Crystal	Space group	Method	Formation energy [eV/atom]
Co4CuGa9Ge2 (cobalt copper gallium germanide)	P2, no. 3	rev-vdW-DF2	-0.18